At the r2SCAN + transition-state theory level, interstitial H in amorphous Ga-Zn oxide (Ga:Zn = 5:1) (174-atom sample no. 6) (remark: a learned potential made the glass; the activation energy is too high, to judge by measurements) shows an Arrhenius E_a of defect diffusivity D, charge +1, 100–400 °C of 1.74 eV and a base-10 logarithm of the diffusivity prefactor D_0 in cm²/s in the +1 charge state, 100–400 °C of -0.3. According to scalar-relativistic CCSD(T), the isolated neutral C–Rb diatomic system (pair energy minus the sum of the isolated-atom energies, lowest state found) (remark: not checked against measurements) has an E_int at R = 1.5 Å of 5.331 eV, an E_int at R = 1.6 Å of 3.601 eV, an E_int at R = 1.8 Å of 1.500 eV, an E_int at R = 2 Å of -0.230 eV and an E_int at R = 2.2 Å of -1.331 eV. At the unimolecular rate theory on ωB97M-V//PBE0-D3(BJ) level, gaseous N(CH3)3 (10 Pa in a N2 background of 100 Pa) (remark: this method missed its lab check on main-group rates) shows a log10 of an upper bound on the total one-step unimolecular decomposition rate in s⁻¹ at 100 °C of -26.0, a log10 of an upper bound on the total one-step unimolecular decomposition rate in s⁻¹ at 200 °C of -16.3, a log10 of an upper bound on the total one-step unimolecular decomposition rate in s⁻¹ at 300 °C of -10.1, a log10 of an upper bound on the total one-step unimolecular decomposition rate in s⁻¹ at 400 °C of -5.7 and a temperature giving an upper bound of 0.01 s⁻¹ on the total first-order rate constant for one-step unimolecular decomposition of 525 °C. At the DFT (r2SCAN) level, interstitial H next to interstitial O in 4H-SiC [P63mc] (4H polytype, charge +1, Cs symmetry, local vibrational mode: the 6th highest of 7, in a phonon gap) shows a fraction of the mode's kinetic energy on a nearby Si atom (smaller contribution of 2 such atoms) of 0.02 and an angle between the c axis and the displacement of the defect O atom of 41 degrees. According to transition-state theory on r2SCAN-D4//PBE0-D3(BJ), the gas-phase reaction OsCp2 + NH3 → OsCp(NH2) + CpH (remark: not checked against measurements; the saddle lies below the separated products; the barrier from the reactants' complex may be much higher) has a decadic logarithm of the rate per molecule (s⁻¹) at T = 200 °C with 100 Pa of the co-reactant of -20.2, a decadic logarithm of the rate per molecule (s⁻¹) at T = 300 °C with 100 Pa of the co-reactant of -14.8 and a decadic logarithm of the rate per molecule (s⁻¹) at T = 400 °C with 100 Pa of the co-reactant of -11.1. At the RPBE//r2SCAN+rVV10 level, the reaction AsH3(g) → AsH2* + H* (dissociative adsorption; AsH2 goes to the Ge atom and H to the Sn atom) at neighbouring atoms of two dimers in one row (bare Ge and bare Sn) on 2×1-reconstructed clean Ge(001) (periodic surface cell, 2.56 nm²) (remark: r2SCAN+rVV10 missed its lab check on barriers) shows a transition state energy with respect to the isolated reactants of 0.45 eV and a reverse barrier of 0.83 eV. According to DFT (r2SCAN), an O atom (bonded to 3 In and 1 Ga; 3.33 Å from the defect) at interstitial H (charge -1; as a hydroxyl; nearest metals Ga at 2.5 Å, Ga at 2.6 Å, In at 2.8 Å, Ga at 3.1 Å and Ga at 3.1 Å) in amorphous In-Ga-Zn oxide (In:Ga:Zn = 2:1:1) (remark: not checked against measurements; a learned potential made the glass; it may ionize in a larger cell; metals trap two of the electrons, and in HSE06 such forms are almost never as stable as charge +1; includes a lasting rearrangement of the glass; without the cell's charged background, about 0.2 eV higher per unit of positive charge; with the core hole its sign may differ) has an initial-state O 1s core-level shift (CLS) from the mean O binding energy in the defect-free film of -0.15 eV and an O 1s binding energy shift in the initial-state approximation, relative to the same atom without the defect of 0.00 eV. According to DFT (r2SCAN), SiC (polytype 3C, space group F-43m, dopant Te, C-site dopant occupancy 3.12%, concentration 1.5×10²¹ cm⁻³) (non-SOC calculation, ordered array of neutral impurities, host at its undoped r2SCAN lattice constants) (remark: not checked against measurements) has a doping-induced shift of the lowest VBM-derived level of -0.776 eV, a lowest-sublevel spectral weight of the split valence band edge E_v of 10 %, a doping-induced shift of the second-lowest sublevel of the split valence band edge of 0.052 eV and a SW of the 2nd-lowest VBM sublevel of 88 %. According to transition-state theory on rev-vdW-DF2//r2SCAN+rVV10, the reaction H* + H* → H2(g) (recombinative desorption) at facing atoms of two dimer rows (Si-H and Ge-H) on otherwise clean silicon (001)-(2×1) surface (periodic surface cell, 2.36 nm²) (remark: r2SCAN+rVV10 missed its lab check on barriers; a bare dimer is flat rather than buckled in some state; a spin crossing wasn't calculated; a state with two lone dangling bonds may have a lower, spin-polarized form) has a log₁₀ of the first-order rate constant for barrier crossing at 400 °C, in s⁻¹ of -0.3, a log₁₀ of the first-order rate constant for barrier crossing at 600 °C, in s⁻¹ of 2.9, a log₁₀ of the first-order rate constant for barrier crossing at 800 °C, in s⁻¹ of 4.9 and a log₁₀ of the first-order rate constant for barrier crossing at 1000 °C, in s⁻¹ of 6.2. At the CCSD(T)//ωB97X-D3(BJ) level, the gas-phase ion-pair formation e⁻ + PO2(OH) → PO(OH)⁺ + O⁻ + e⁻ (remark: not checked against measurements) shows a thermochemical threshold at 0 K of 14.50 eV. At the harmonic transition-state theory on r2SCAN+rVV10//rev-vdW-DF2 level, the surface reaction cyclo[CH2CH2CH2CH2CH2](ads) → cyclo[CH2CH2CH2CH2CH](ads) + H(ads) on TiN(100) with mixed N/Ti termination (remark: the same calculation in rev-vdW-DF2 missed its lab check on barriers) shows a 200 °C forward rate constant, log10(k/s⁻¹) of -1.8, a 300 °C forward rate constant, log10(k/s⁻¹) of 0.5, a 400 °C forward rate constant, log10(k/s⁻¹) of 2.1, a log10 of the backward rate constant in site⁻¹ s⁻¹ at 300 °C and unit coverages of 6.9 and a log10 of the probability of reaction per surface impingement from the gas at 300 °C of -10.9. At the ωB97M-V/SMD//B3LYP-D4 level, the aqueous cleavage of the Ge-Si bond of GeH(SiH3)(OH)-SiH3 (a cluster model of SiGe) by HF (3 further explicit waters, etchant at 1 mol/L, an alternative to the lowest path found, direct path with no adduct) (remark: this method missed its lab check; ωB97M-V's barriers for Ge and SiGe are far above those from measured etch rates) shows a Gibbs energy of activation at 25 °C taken as the largest increase from the reactants or any preceding minimum of 161.1 kJ/mol. At the PBE0-D3(BJ)//ωB97X-D3(BJ) level, the loss of CF3 from C2F5Cl to give CF2Cl in the gas phase (parent molecule: chloropentafluoroethane) (remark: not checked against measurements) shows a BDE(0 K) of 3.70 eV. At the hybrid DFT (HSE06) level, near-interface V_O for SiO2 on the polar c-plane faces of 4H-SiC (in a-SiO2 0.9 Å from interface 1, the Si-face 4H-SiC(0001)/a-SiO2 interface, site bound to 2 Si) (remark: one site in one model; one charge is only metastable; this method missed its lab check; includes rebonding) shows a Franck–Condon level for +1 → 0 above the valence band top of 4H-SiC of 1.32 eV, a reorganization energy in the final charge state, q = +1 → 0 of 1.56 eV and a ΔQ (+1/0) of 3.9 amu^½ Å. At the ωB97X-D3(BJ) level, the transition state of the gas-phase protolysis SiH(CH3)3 + HCOOH → Si(CH3)3(OCHO) + H2 (singlet path) shows a magnitude of the imaginary vibrational frequency of 768 cm^-1, a length of the additional Si-H bond between the two reactants of 2.20 Å, a Si-H Mayer bond order (extra bond between the reactants) of 0.15 and a sum of Hirshfeld atomic charges Σq over the fragment from reactant 1 of 0.08 e. At the RPBE//r2SCAN+rVV10 level, the reaction Si2H6(g) → SiH3* + SiH3* (dissociative adsorption; SiH3 goes to the Sb atom and SiH3 to the Si atom) at the two atoms of one dimer (bare Si and bare Sb) on otherwise H-covered Si(001)-2×1 (2.36 nm² cell) (remark: r2SCAN+rVV10 missed its lab check on barriers; other bonds change too; the surface rearranged as it relaxed) shows an activation energy relative to the initial point of the path of 0.87 eV, a transition state energy with respect to the isolated reactants of 1.03 eV, a reverse barrier of 0.78 eV and an overall activation energy, largest rise from any state to a later one of 1.03 eV.